First-principles data

amorphous In-Ga-Zn-O (In:Ga:Zn = 5:1:6), O vacancy holding one H (charge 0; with one electron trapped on metals) by HSE06 on r²SCAN geometries (remark: not checked against measurements; a learned potential made the glass; such forms are almost never the stable ones; most sites may ionize in a larger cell; some sites aren't minima in HSE06; some sites have a separate and much higher structure than the next lower charge's) => total In, Ga and H hyperfine broadening of the ESR signal (1σ), average of 14 sites 296.9 mT, standard deviation σ of the entire electron paramagnetic resonance spectrum due to indium, gallium and hydrogen hyperfine splittings, smallest of 14 sites 21.4 mT, square root of the second central moment of the full In, Ga and H EPR hyperfine pattern, maximum over 14 sites 771.9 mT, 1σ dispersion across 14 sites of the root-mean-square width of the complete electron paramagnetic resonance spectrum from In, Ga and H hyperfine couplings 219.4 mT
shorted capacitor of tetragonal (P42/nmc) HfO2 (100) between O-ended IrO2(100) electrodes, 8 cation planes thick, clamped to the polar phase's lattice, pseudocubic indices, fourfold axis in the plane along the polar phase's long axis, rutile IrO2 strained to fit the film, abrupt single-domain model, planes counted from an interface, mean of both sides by r²SCAN+rVV10 (remark: not checked against measurements; the electrode is strained by up to 5.1%; the film didn't stay uniform, so its phase and any polarization are only the starting ones; an electrode reconstructed) => Fermi-level density of states of cation layer 1 0.046 per eV per cation, Fermi-level density of states of cation layer 2 0.0030 per eV per cation, Fermi-level density of states of cation layer 3 0.00027 per eV per cation, Fermi-level density of states of cation layer 4 2.5e-05 per eV per cation
sapphire (aluminum(III) oxide), Ru dopant on an Al site, charge -2, spin 1/2, about C1 symmetry, nucleus: Ru with 6 O at 2.10 to 2.30 Å, part of the defect and with the most spin by DD-PBE0 on HSE06 geometries (remark: not checked against measurements; this charge is never the stable one) => CQ(¹⁰¹Ru) -153 MHz
amorphous InGaZnO4 with an amorphous SiO2 overlayer (model #2), In atom (bonded to 5 O at 2.05 to 2.16 Å; 3.0 Å from the defect's centre; 1.3 Å into the amorphous InGaZnO4 from the interface) at an O vacancy with added H (charge +1; 0.1 Å into the amorphous SiO2 from the interface) in a stack by PBEsol ΔSCF on HSE06 geometries (remark: atoms' shifts narrowly missed their lab check; one small model of the interface; includes a wider rearrangement of the stack) => In 3d CLS vs. mean BE inside defect-free a-InGaZnO4 0.53 eV, In 3d ΔBE (initial-state part, ref. mean BE inside a-InGaZnO4 without the defect) 0.38 eV, total minus initial-state In 3d BE shift, both measured from the mean line inside the amorphous InGaZnO4 with the defect absent 0.15 eV
cubic Ni3Al (trinickel aluminide) (Pm-3m), Al randomly substituted for Ni, 5.8 per 100 lattice sites, i.e. 8% of the Ni sublattice, ferromagnetic initialization, static lattice, directionally averaged, two-current model by LDA + Kubo-Greenwood on PBEsol geometries (remark: the extrapolation to zero broadening is over 20% unsure; spin mixing could raise it; spin-orbit coupling, which is left out, would probably raise it; any ferromagnetism of this host is weak, and may not be real) => ρ0 50.3 μΩ-cm, ρ_res/c (c = defect concentration) 8.7 μΩ cm per % of sites
amorphous In-Ga-Zn oxide (In:Ga:Zn = 3:1:1), O atom (bonded to 4 In; 3.40 Å from the defect) at interstitial H (charge -1; as a hydroxyl; nearest metals Ga at 2.5 Å, In at 2.6 Å, In at 2.7 Å, Zn at 2.8 Å and In at 2.8 Å) by r²SCAN (remark: not checked against measurements; a learned potential made the glass; it may ionize in a larger cell; metals trap two of the electrons, and in HSE06 such forms are almost never as stable as charge +1; without the cell's charged background, about 0.2 eV higher per unit of positive charge; with the core hole its sign may differ) => O 1s binding energy shift without final-state effects, relative to the O average in the defect-free film -0.20 eV, initial-state O 1s core-level binding energy shift relative to the same atom in the defect-free structure -0.60 eV
bare AlN(10-10), ordered monolayer of the phosphonic acid C11H23O3P (R-PO(OH)2 → RPO3H* + H*, R = undec-10-enyl, H* on a surface anion), 3.24 molecules per nm², 1 per cell by BEEF-vdW on rev-vdW-DF2 geometries (remark: not checked against measurements; protons moved, so the layer isn't quite the equation's product) => ΔE_rxn per molecule (vs uncoated surface + gas, negative if favourable) -6.90 eV
OH-terminated amorphous InGaZnO4 (6.9 OH nm⁻²), band of the wag of CH2 bonded to C and Zn (mixed with the rock of CH3 bonded to C; one mode per cell) at the reacting site after the step O-H* + ZnEt2 → O-ZnEt* + C2H6, A_cell = 1.2 nm² by PBEsol (remark: such values missed their lab check in r2SCAN+rVV10; one small patch, and a learned potential made the glass; the product may have lower forms) => harm. freq. 1142 cm^-1
HfZrO4 (hafnium zirconate) (Pc), Al–F complex (Al_Zr–F_O), polar orthorhombic phase, Hf and Zr in alternate (001) planes, charge +1, spin 1/2, on the O site with 2 Hf and 1 Zr at a mean 2.11 Å, about C1 symmetry, nucleus: Zr with 7 O at 2.08 to 2.26 Å, 3.6 Å from the atom with the most spin by DD-PBE0 on HSE06 geometries (remark: a lower, rearranged state exists; the isotropic part is numerically unsure by about 3 MHz; the isotropic part lacks core polarization) => a_iso(⁹¹Zr) 5.21 MHz
a single Sn adatom at a B step (with a triangular microfacet) of Hf(0001) by PBEsol (remark: the same calculation in r2SCAN+rVV10 missed its lab check on metal adatoms) => ΔE_ads at the bottom of the step, from the free atom (negative for exothermic adsorption) -5.098 eV
reaction Al(C2H5)(acac)* → Al(acac)* + C2H5* on Al/Cu-terminated θ-CuAl2(101), acac: acetylacetonate by rev-vdW-DF2 (remark: this method puts whole depositions too far uphill) => reaction energy at infinite separation of the adsorbed species 0.69 eV
aqueous cleavage of the Si-N bond of SiCl(OH)2-NHSiH3 (a cluster model of nitride with leftover Cl) by OH⁻ with N(CH3)4⁺, with 3 extra water molecules treated explicitly, 1 mol L⁻¹ preassembled etchant, via an associative pathway by LC-ωPBE-D3(BJ)/SMD//B3LYP-D4 (remark: this method missed its lab check; the change with temperature is unreliable; ωB97M-V's Si-N barriers are far below those from measured etch rates) => base-10 logarithm of the per-bond Eyring rate in s⁻¹ at 80 °C and a pre-associated etchant concentration of 1 mol L⁻¹ 2.4
the gas-phase ligand exchange YCl3 + Zn(C2H5)2 → Y(C2H5)Cl2 + Zn(C2H5)Cl by ωB97X-D3(BJ) => entropy of reaction at 298 K and 1 bar 7.3 J/(mol K), change in zero-point energy on reaction -3.1 kJ mol⁻¹
pristine Cu(100), ordered monolayer of the sulfonic acid C6H6O3S (R-SO3H → RSO3* + ½ H2, R = phenyl), areal density 4.51 nm⁻², 2-molecule supercell by rev-vdW-DF2 (remark: this kind of calculation missed its lab check; such changes were mostly too negative) => change in work function after coating (Δφ) -1.97 eV
protonolysis reaction NbBr5 + (CH3)3CNH2 → Nb((CH3)3CNH)Br4 + HBr in the gas phase by ωB97X-D3(BJ) => entropy of reaction at 298 K and 1 bar -15.9 J/(mol K), change in zero-point energy on reaction -13.5 kJ mol⁻¹
intact Si-N bond near the Si3N4/Si interface on the (001) face, 0.5 Å into the Si from interface 1, total charge 0, reaction: among the atoms of Si-N + HF, a step that breaks F-H and forms Si-F and N-H by r²SCAN (remark: one path at one site in one model; a more direct path may be much lower; not checked against measurements) => apparent reaction barrier measured from the isolated neutral site and gaseous HF 0.51 eV
non-crystalline TiO2, reaction Ti-O + H2S → Ti-SH + H-O of one molecule with one Ti-O bond, one representative bond, d(Ti–O) = 1.94 Å, forming ∠Ti–O–Ti = 113° and 134°, attacked Ti bound to 6 O, leaving O to 3 Ti by PBE0-D3(BJ) on r²SCAN+rVV10 geometries (remark: a learned potential made the glass; the molecule splits at another bond first) => computed Γ–Γ gap of the periodic cell in the product configuration 3.79 eV
Si(110) with adsorbed H covering the rest of the surface, band of the antisymmetric C-H stretch of CH3 bonded to Ge (2 modes per cell) at the reacting site before the step CH3* + H* → CH4(g) (at two bonded surface atoms (Ge-CH3 and Ge-H)), A_cell = 1.3 nm² by r²SCAN+rVV10 => mean internuclear distance r of the bonds taking part in the stretch 1.090 Å, Cartesian force constant of the bonded pair projected onto the bond axis 31.2 eV/Å²
H elimination from adsorbed SiH2Cl2 to adsorbed SiHCl2 on Si-terminated IrSi(011) (lattice axes b < a < c) carrying 5.1 F/nm², lateral cell area: 1.57 nm² by harmonic transition-state theory on rev-vdW-DF2 (remark: this method missed its lab check on clean surfaces' barriers; any barrier to entering the layer is left out) => log10 of the unblocked reaction probability per gas-surface encounter at 300 °C (no blocking by the layer) -0.4
3C-SiC (F-43m) with Mg on 1.56% of the Si sites (7.6×10²⁰ cm⁻³), periodic array of neutral dopants, at the undoped r2SCAN lattice, no spin-orbit coupling by LAK on r²SCAN geometries (remark: not checked against measurements; the valence band edge is ill-defined) => computed mean energy of the lowest minority-channel dopant-induced gap band relative to the valence-band maximum 0.18 eV, computed lower band edge of the lowest impurity band in the minority-spin channel inside the gap, above the valence-band top -0.01 eV, computed maximum energy of the lowest minority-spin defect band in the gap above the valence band edge 0.62 eV, fractional occupancy of the lowest in-gap impurity band in the minority spin channel 93 %, Mg site-projected fraction of the lowest minority-channel impurity band in the gap 6 %, projection of the lowest minority-spin in-gap impurity band onto the atoms adjacent to Mg 49 %
hydroxylated monoclinic HfO2(001), with 7.6 bridging OH per nm², N atom (in C12H29N3Ta; bonded to 2 C and Ta, and to Hf of the surface) of the adsorbed product of the step O-H* + Ta(NtBu)(NEt2)3 → O-Ta(NtBu)(NEt2)2* + HNEt2, coverage 0.95 per nm² by r²SCAN on r²SCAN+rVV10 geometries (remark: the product may have lower forms) => N Bader charge (ground state) -1.25 e, QTAIM charge of N in the presence of the core hole, including the hole's charge -1.19 e, Bader electrons gained by the adsorbate upon core-hole creation (overestimates the charge transfer) 0.20
tetragonal (P42/nmc) Hf0.5Zr0.5O2 with Y on 6.25% of the cation sites and W on 3.12% of the cation sites, stress-free, one quasi-random Zr15Hf14Y2WO64 cell by r²SCAN (remark: the same calculation in r2SCAN+rVV10 missed its lab check) => energy relative to the polar orthorhombic Pca2_1 phase 30.1 meV per formula unit
short-circuited W(110)/ZrO2(001)/W(110) capacitor with a polar Pca2_1 film, 8 cation planes thick, bcc W strained to fit the film, abrupt single-domain model, polarization counted from cubic fluorite, with 1 O removed for each outermost cation at its top interface by LDA on r²SCAN+rVV10 geometries (remark: not checked against measurements) => ΦBn(P↑) − ΦBn(P↓), averaged over both interfaces -0.55 eV, Eup − E_down per unit area 0.32 J m-2
dissociation of adsorbed cyclo[CH(SiCl3)CHCHCHCH] into cyclo[CH(SiCl2)CHCHCHCH]* and Cl* on Si/Ti-terminated Ti5Si3(0001) by rev-vdW-DF2 (remark: not checked against measurements; the program warned about an electronic state) => reaction energy at infinite separation of the adsorbed species -2.85 eV
O vacancy defect near the polar-face SiO2/4H-SiC interface, model no. 3, 0.6 Å into the amorphous SiO2 from interface 2, the C face, (000-1), of 4H-SiC against SiO2, at a site bonded to 1 C + 1 Si by TASK (remark: one site in one model; one charge is only metastable; not converged with the cell's size; the same calculation in HSE06 missed its lab check) => (+1/0) charge transition level above the VBM of 4H-SiC -1.75 eV
GaSb (F-43m), in tension along [111], other stresses relaxed by r²SCAN => transverse strain perpendicular to the loading direction and to [1-10] at 1% tensile strain -0.2 %, transverse strain perpendicular to the loading direction and to [1-10] at 2.5% tensile strain -0.4 %, transverse strain perpendicular to the loading direction and to [1-10] at 5% tensile strain -0.7 %, transverse strain perpendicular to the loading direction and to [1-10] at 7.5% tensile strain -1.0 %, transverse strain perpendicular to the loading direction and to [1-10] at 10% tensile strain -1.2 %, transverse strain perpendicular to the loading direction and to [1-10] at 12.5% tensile strain -1.4 %
amorphous gallium-zinc oxide (1:5 Ga:Zn), O atom (neighbours Zn at 1.95 Å (which has 4 O), Zn at 1.97 Å (4 O), Zn at 1.99 Å (4 O), Zn at 2.01 Å (4 O); 2.16 Å from the defect) at an O vacancy (charge +2; the missing O was bonded to 4 Zn; nearest metals Zn at 2.1 Å, Zn at 2.4 Å, Zn at 2.5 Å, Zn at 2.5 Å and Zn at 3.0 Å) by r²SCAN ΔSCF (remark: not checked against measurements; a learned potential made the glass; without the cell's charged background, about 0.2 eV higher per unit of positive charge) => O 1s core-level binding energy shift relative to the O average in the defect-free film 0.34 eV
diffusion of the pair of substitutional Zr and a vacancy on Si sites along the (114)[1-10] symmetric tilt grain boundary in C11b WSi2 by r²SCAN (remark: not checked against measurements) => Em along [1-10] 3.90 eV, Em along [22-1] 5.89 eV, lowest-direction migration energy relative to bulk 2.14 eV
triclinic Ge4SeS3 (P-1), interstitial F, chemically ordered alloy by DD-RSH-CAM (remark: a lower state may be missing; this method missed its lab check) => highest stable charge state 1 e, minimum stable charge q_min -1 e
gas-phase reaction CpTa(CO)4 + HCOOH → Ta(HCOO)(CO)4 + C5H6 by transition-state theory with Eckart tunneling on PBE0-D3(BJ)//ωB97X-D3(BJ) (remark: the same calculation in ωB97M-V missed its lab check on rates) => log10(k∞/cm³ molecule⁻¹ s⁻¹) at 100 °C -33.9, log10(k∞/cm³ molecule⁻¹ s⁻¹) at 200 °C -30.0, log10(k∞/cm³ molecule⁻¹ s⁻¹) at 300 °C -27.4, log10(k∞/cm³ molecule⁻¹ s⁻¹) at 400 °C -25.5
gas-phase reaction Hf(CH3O)3Cp + Si(OH)3(Si(OH)3) → Hf(Si(OH)3)(CH3O)2Cp + Si(OH)3(OCH3), second reactant: a molecular model of an oxygen vacancy, which is an Si-Si bond; surface modeled: silica by r²SCAN-D4//ωB97X-D3(BJ) (remark: not checked against measurements) => molar reaction enthalpy ΔrH at T = 298 K 24.6 kJ mol⁻¹
Re at an Ta site in a-Ta4N, averaged over the different sites by RPBE on r²SCAN geometries (remark: not checked against measurements; a learned potential made the glass; some hops differ from the host atom's; sites were chosen for an easy hop of the host's atom) => impurity–vacancy binding energy with a neighboring V_Ta (positive values mean attraction) -0.25 eV, excess activation energy of vacancy-mediated hopping over Ta's own (hop barrier difference less vacancy binding) 1.05 eV